{"formula": "rhombohedral VMo2N3", "sg": "R32, No. 155", "xc": "DFT-LDA", "heat of formation [eV per atom]": -1.29}
{"formula": "tetragonal Cr4Mg", "sg": "I4/m, No. 87", "xc": "MACE-MPA-0 (machine-learned potential)", "heat of formation [eV per atom]": 0.33}
{"formula": "CsK3Cl4", "sg": "Cmmm", "xc": "r2SCAN+D3(BJ)", "heat of formation [eV per atom]": -2.28}
{"formula": "RbNa2P", "sg": "Fm-3m", "xc": "MACE-MPA-0+D3(BJ) (machine-learned potential)", "heat of formation [eV per atom]": -0.30}